DFT results

According to HSE06, the (11-20) surface of Ta3W3Mo (space group R3m) (6.8 Å film) has a computed band gap of 0.00 eV.

At the PET-OMat-S (machine-learned potential) level, Ga$_{5}$CuCo$_{4}$ (space group P4/mmm, No. 123) shows a formation energy of -0.21 eV per atom.

At the PBEsol+D3(BJ)-ATM level, a (112̄0)-oriented UCu₂P₂ surface (space group P3̄m1, #164) (5.8 Å thick film) (remark: doubtful: it includes the strain energy of another functional's geometry) shows a surface energy of 1.97 J/m².

At the r²SCAN level, Ga substituting for Al (next to 2 P and 2 Sb) in Al$_{3}$PAsSb (space group C222$_{1}$, No. 20) (on 1 of 12 sublattice sites) shows a substitution energy of 0.27 eV.

According to HSE12s, O substituting for N (next to 3 Nb and 3 V) in V$_{2}$Nb$_{3}$N$_{5}$ (space group P-6m2, No. 187) (on 1 of 20 sublattice sites) has a density of states within about 0.4 eV of the Fermi level of 0.090 states/eV per atom.

According to OFR2, PbGe$_{2}$F$_{6}$ (space group C2/m, No. 12) (remark: doubtful: it includes the strain energy of another functional's geometry) has a formation energy of -2.11 eV per atom.

At the WC level, As substituting for Te in Zn$_{3}$CdS$_{2}$Te$_{2}$ (space group P-4m2, No. 115) (on 1 of 8 sublattice sites) shows a computed widest gap near the Fermi level of 0.579 eV and a computed gap between filled and empty levels of 0.000 eV.

According to MACE-MPA-0 (machine-learned potential), P substituting for Sb in La$_{2}$AsSb (space group R-3m, No. 166) (on 1 of 7 sublattice sites) has a substitution energy of -0.44 eV.